Calculations on PtBiSe [P2<sub>1</sub>3] (relaxed using the r2SCAN functional) with PBEsol yield a mean Fermi velocity of 5.10 ×10⁵ m/s.
With transition-state theory on optB88-vdW//r2SCAN+rVV10, we obtain for (cyclopentadienyl)tris(dimethylamido)hafnium adsorbed on a full inhibitor layer of acetic acid (bound by AcOH → C2H3O2* + ½ H2; 7.6 per nm²) on clean Ru(0001) (lateral cell area 1.57 nm², under 10 Pa of gas) (remark: not checked against measurements; with estimated vibrations) a log10 of the equilibrium fractional coverage by the intact molecule, ignoring reactions (250 °C) of -8.7.
Calculations on the gas-phase dissociative electron attachment e⁻ + Nb(NtBu)(NEt2) → Nb(NtBu) + NEt2⁻ with ωB97M-V//ωB97X-D3(BJ) (remark: not checked against measurements; a ground state's spin is unsure) yield a thermochemical threshold energy at 0 K of 2.65 eV.
Calculations on the Fe<sub>Si</sub> defect in alpha-quartz silicon dioxide (charge 0, spin 2, about C2 symmetry, nucleus: Si with 4 O at 1.60 to 1.62 Å, 3.2 Å from the atom with the most spin, mean of 2 alike) with r2SCAN on HSE06 geometries yield a net spin on the atom (in its Voronoi cell) of 0.015 electrons.
Calculations on an O atom (bonded to 2 In and 2 Zn; 2.71 Å from the defect) at an O vacancy (charge +2; the missing O was bonded to 1 In and 3 Zn; nearest metals In at 2.0 Å, Zn at 2.0 Å, Zn at 2.3 Å, Zn at 3.1 Å and Zn at 3.2 Å) in a-InGaZnO<sub>4</sub> (low density, 4.75 g/cc) with HSE06 on r2SCAN geometries (remark: such values missed their lab check; a learned potential made the glass) yield a quadrupole coupling C_Q of ¹⁷O of -3.05 MHz.
Calculations on the Mg<sub>Hf</sub> defect in monoclinic hafnia (charge -1, spin 1/2, about C1 symmetry, nucleus: Hf with 7 O at 2.04 to 2.23 Å, 2.23 Å from the atom with the most spin) with r2SCAN on HSE06 geometries (remark: this charge is never the stable one) yield a net spin on the atom (in its Voronoi cell) of -0.012 electrons.
Calculations on the CH<sub>3</sub>C(CH<sub>2</sub>)(CH<sub>3</sub>)N/Mo(110) adsorption system with rev-vdW-DF2 yield a net Bader charge on the adsorbate of -1.29 e, a work function change on adsorption (one adsorbate per 1.12 nm²) of -0.57 eV and a highest harmonic wavenumber of the adsorbate of 3014 cm-1.
With r2SCAN with HSE06 band edges, we obtain for Ag on Al's site in InAl3P4 [P-43m] (an ordered alloy, in the growth that favours it most, with chemical potentials relative to the elements of 0 eV for Ag and -1.42 eV for Al) (remark: not checked against measurements) a formation energy with Fermi level at valence band top (charge +1) of 1.71 eV, a formation energy with Fermi level at valence band top (charge 0) of 2.04 eV and a formation energy with Fermi level at valence band top (charge -2) of 4.29 eV.
With HSE06, we obtain for missing N atom near the interface of a Si<sub>4</sub>O<sub>5</sub>N<sub>2</sub> film on Si(001) (1.0 Å into the a-Si<sub>4</sub>O<sub>5</sub>N<sub>2</sub> layer from interface 2, bonded to 3 Si, E<sub>F</sub> at E<sub>V</sub>(Si), reference: N<sub>2</sub> molecules) (remark: one site in one model; the defect moves or rebonds away from this site; not checked against measurements) a formation energy (charge +1) of 2.85 eV, a formation energy (charge 0) of 3.33 eV and a formation energy (charge -1) of 4.58 eV.
With PBEsol, we obtain for the band of the umbrella of SiH3 bonded to Ge (one mode per cell) at the reacting site before the step SiH3* → SiH* + H2(g) (at two bonded surface atoms (Ge-SiH3 and Ge-H)) on Si(110) covered with hydrogen except at the reacting site (computational cell 1.3 nm² in area) a harmonic wavenumber of 806 cm-1.
With PBEsol on rescaled r2SCAN geometries, we obtain for a free-standing 0.55 nm diameter [100] nanowire of PtAl [P213] (8 atoms per repeat, as Al4Pt4) (remark: not checked against measurements; partly reconstructed from the ideal cut) an excess energy over the bulk crystal (0 K) of 1.222 eV/atom and an excess energy per nominal surface area (0 K) of 1.86 J/m².
With HSE06-D3(BJ)//r2SCAN+rVV10, we obtain for the reaction C6H5S* + H2 → PhSH + H* at a full inhibitor layer of benzenethiol (bound by PhSH + OH* → C6H5S* + H2O; 2.7 per nm²) on OH-terminated amorphous Al<sub>2</sub>O<sub>3</sub> (7.2 OH nm⁻²) (1.11 nm² of surface per supercell) (remark: r2SCAN+rVV10 missed its lab check on layers' densities and losses; a higher saddle may lie on the way; one patch of a glass that a learned potential made; the reference surface relaxed to a lower form; the slab has a lower form) a transition-state energy (relative to the separated reactants) of 1.21 eV.
With rev-vdW-DF2, we obtain for F atom transfer from adsorbed CC(O)CC(CF<sub>3</sub>)O to the Al-terminated θ-CuAl<sub>2</sub>(001) surface, leaving CC(O)CC(CF<sub>2</sub>)O* (remark: the surface itself rearranges) a C-F distance in the transition state (breaking bond) of 1.58 Å, a magnitude of the transition state's imaginary frequency (rigid slab) of 198 cm-1, a net Bader charge on the adsorbate in the transition state of -4.09 e and a zero-point correction to the forward barrier of -0.04 eV.
With optB88-vdW//rev-vdW-DF2, we obtain for the reaction AlFI3* → AlI3* + F* on Al/Rh-terminated RhAl(110) (remark: the same calculation in rev-vdW-DF2 missed its lab check; an adsorbate has partly split; only an estimate, as no saddle converged; further bonds break past the saddle) an activation barrier from the adsorbed reactant of 1.32 eV.
With r2SCAN with HSE06 band edges, we obtain for the Cu<sub>Ta</sub> defect in B-tantala [C2/c] (remark: the carriers may be the host's own; a charge may not be stable; a further charge may be stable; this method missed its lab check) a highest stable charge of 4 e.
With PBE0-D3(BJ)//ωB97X-D3(BJ), we obtain for the gas-phase dissociative ionization e⁻ + MgCl(NHtBu) → Mg(NHtBu) + Cl⁺ + 2 e⁻ (remark: not checked against measurements) a thermochemical threshold energy at 0 K of 17.72 eV.
Calculations on [RuO(H<sub>2</sub>O)<sub>5</sub>]²⁺ dissolved in water (oct., spin mult. 3) with ωB97M-V/SMD//B3LYP-D4 with 12 explicit outer waters yield a mean total intrinsic atomic orbital charge on the outer waters of 0.77 e.
Calculations on layered hexagonal (held flat) AlN with Zn on 4.17% of the cation sites and Ta on 2.08% of the cation sites (stress-free, one quasi-random Al45Zn2TaN48 cell) with r²SCAN (remark: the same calculation in HSE06 missed its lab check) yield a computed band gap (counting any defect levels) of 2.5 eV.
Calculations on *HCN → *CN + *H over Co(0001) with rev-vdW-DF2 yield a C-H distance in the transition state (breaking bond) of 1.60 Å, a magnitude of the transition state's imaginary frequency (rigid slab) of 850 cm-1, a net Bader charge on the adsorbate in the transition state of -0.87 e and a zero-point correction to the forward barrier of -0.15 eV.
With binary-encounter-Bethe (BEB) theory on Hartree-Fock orbitals with an ωB97M-V threshold, we obtain for gaseous RuH(PF3) (name: hydrido(trifluorophosphine)ruthenium) (remark: not checked against measurements; Hartree-Fock's electronic state may differ from DFT's) an electron-impact ionization rate coefficient (Maxwellian electrons, kT = 2 eV) of 4.7e-16 m³/s, an electron-impact ionization rate coefficient (Maxwellian electrons, kT = 3 eV) of 3e-15 m³/s, an electron-impact ionization rate coefficient (Maxwellian electrons, kT = 5 eV) of 1.7e-14 m³/s and an electron-impact ionization rate coefficient (Maxwellian electrons, kT = 10 eV) of 7.8e-14 m³/s.
Calculations on hydrogen interstitial (H_i) in amorphous In-Ga oxide with In:Ga = 1:5 (mean of 12 sites, each with 1 Ga nearest neighbours) with HSE06 (remark: a learned potential made the glass; probably too shallow; leaves out levels buried in the valence band) yield a filled Kohn-Sham level of H relative to the conduction band minimum (charge -1) of -2.75 eV.
With r2SCAN ΔSCF on HSE06 geometries, we obtain for a Zn atom (bonded to 4 O at 1.95 to 2.06 Å; 3.2 Å from the defect's centre; 1.8 Å into the amorphous InGaZn4O7 from the interface) at an O vacancy with added 2 H (charge +4; 1.2 Å into the amorphous InGaZn4O7 from the interface) in a stack of amorphous HfO<sub>2</sub>/amorphous InGaZn<sub>4</sub>O<sub>7</sub> heterostructure (remark: atoms' shifts narrowly missed their lab check; one small model of the interface; includes a wider rearrangement of the stack; the passivant doesn't stay bonded at the defect) a core-level Zn 2p binding-energy shift (relative to the mean line inside the amorphous InGaZn4O7 without the defect) of 0.40 eV.
With rev-vdW-DF2, we obtain for a substitutional oxygen impurity on a host site 2.2 Å below the stepped (211) face of iridium (structural relaxation displaces oxygen from the site) (remark: this method missed its lab check on pure metals; metastable, as the impurity lies over 1 eV lower away from the site) a substitution energy (O taken from gaseous H2O minus H2, Ir returned to solid Ir) of 3.52 eV and a segregation energy (from the like site 4.6 Å deep, negative if this site is favored) of -0.62 eV.
Calculations on the reaction Si-O + H2O → Si-OH + H-O of one molecule with one Si-O bond in porous organosilicate glass (SiCOH) with two methyl groups to three Si (modelled as Si27C18O45H54) (mean over 3 typical bonds) with rev-vdW-DF2 on r2SCAN+rVV10 geometries (remark: barely checked against measurements; the glass is a bond-switching model; probably about 0.2 eV too low, to judge by coupled cluster on molecules) yield a transition-state energy (relative to the free gas and the empty glass) of 1.33 eV and an activation barrier (from the molecule's lowest state beside the bond) of 1.65 eV.
Calculations on the gas-phase reaction GeCl4(PH3) → GeCl4 + PH3 with ωB97M-V//PBE0-D3(BJ) (remark: not checked against measurements; a ligand is only loosely held) yield a bond dissociation enthalpy at 298 K of 4.0 kJ/mol, a Gibbs energy of reaction at 298 K and 1 bar of -21 kJ/mol, a Gibbs energy of reaction at 500 K and 1 bar of -42 kJ/mol and a Gibbs energy of reaction at 700 K and 1 bar of -63 kJ/mol.
With transition-state theory on rev-vdW-DF2//r2SCAN+rVV10, we obtain for the reaction O-H* + MoO2(acac)2 → O-MoO2(acac)* + Hacac (MoO2(acac)2 = bis(acetylacetonato)dioxomolybdenum) on a-MoO<sub>3</sub> with 4.1 OH/nm² (Mo native oxide model) (lateral cell area 1.46 nm², under 10 Pa of gas) (remark: this method missed its lab check on sticking probabilities; a structure isn't fully relaxed; from a constrained structure, not a true saddle; one patch of a glass that a learned potential made; with estimated vibrations) a log10 of the net rate per site in s⁻¹, ignoring competing reactions (150 °C) of -8.3, a log10 of the net rate per site in s⁻¹, ignoring competing reactions (250 °C) of -5.5, a log10 of the net rate per site in s⁻¹, ignoring competing reactions (350 °C) of -5.3 and a log10 of the net rate per site in s⁻¹, ignoring competing reactions (450 °C) of -5.1.
Calculations on the full screw dislocation in boron nitride (BN) [F-43m] (dislocation with b = 1/2⟨110⟩ lying along ⟨110⟩, lowest-lying core structure located, periodic dipole model, 13 Å between cores) with r²SCAN (remark: the same calculation in HSE06 missed its lab check) yield a highest filled level above the bulk valence band (with a bulk gap of 5.0 eV) of 1.66 eV and a lowest empty level above the bulk valence band (with a bulk gap of 5.0 eV) of 3.68 eV.
Calculations on the band of the O-H stretch of OH bonded to two In (one mode per cell) at the reacting site before the step O-H* + MoO2Cl2 → O-MoO2Cl* + HCl on hydroxylated bixbyite In<sub>2</sub>O<sub>3</sub>(111) surface with 3.4 bridging OH/nm² (computational cell 1.8 nm² in area) with rev-vdW-DF2 (remark: not checked against measurements) yield an infrared intensity (per cell, field normal to the surface) of 12 km/mol.
Calculations on the Be<sub>C</sub> defect in 4H-silicon carbide (C(k) site, total magnetization 3 μ_B (q = +1) and 2 μ_B (q = 0)) with HSE06 + one-dimensional multiphonon theory (remark: one charge is never the lowest (negative U); the same atoms are lower as another defect; the spin is unsure; from an extrapolated curve; other routes probably dominate; such values missed their lab check badly, and real capture can be far faster) yield a direct multiphonon capture cross-section at 300 K (electron capture at charge +1) of 2e-23 cm², a direct multiphonon capture cross-section at 150 K (electron capture at charge +1) of 1.1e-23 cm², a direct multiphonon capture cross-section at 450 K (electron capture at charge +1) of 7.4e-23 cm², a direct multiphonon capture coefficient at 300 K (electron capture at charge +1) of 3.9e-16 cm³/s and an activation energy of the capture cross-section near 300 K (electron capture at charge +1) of 0.06 eV.
With DD-PBE0, we obtain for substitutional N on the O site in amorphous In-Zn-O (In:Zn = 1:2) (O site originally coordinated by Zn (1.96 Å) and three In (2.22, 2.23, 2.26 Å), E<sub>F</sub> at the CBM, referenced to ½N<sub>2</sub> and ½O<sub>2</sub>) (remark: a learned potential made the glass; not checked against measurements, and a related check on crystals missed; a single hole may be bound too weakly; one site in one model) a formation energy (charge 0) of 4.85 eV.
With optB88-vdW//rev-vdW-DF2, we obtain for an adlayer of NiCp on Ni-terminated δ-Ni2Si(100) (axes b < a < c) (slab area 1.57 × 10⁻¹⁴ cm² per cell) (remark: not checked against measurements) a mean formation energy per adsorbate (0.6 per nm², against Ni(s), CH4(g) and H2(g)) of 4.22 eV, a mean formation energy per adsorbate (1.3 per nm², against Ni(s), CH4(g) and H2(g)) of 4.23 eV, a mean formation energy per adsorbate (2.5 per nm², against Ni(s), CH4(g) and H2(g)) of 4.58 eV, a mean formation energy per adsorbate (3.2 per nm², against Ni(s), CH4(g) and H2(g)) of 4.75 eV, a mean formation energy per adsorbate (3.8 per nm², against Ni(s), CH4(g) and H2(g)) of 5.04 eV and a mean formation energy per adsorbate (4.5 per nm², against Ni(s), CH4(g) and H2(g)) of 5.28 eV.
Calculations on Si lattice sites left vacant at random in nickel monosilicide (NiSi) [Pnma] (c = 12.0/100 per lattice site, or 24% relative to Si sites only) with LDA on PBEsol geometries (remark: the lattice partly rebuilt itself on relaxing; a cell changed shape, which a film might not allow) yield a density of states at the Fermi level of 0.38 states/(eV atom).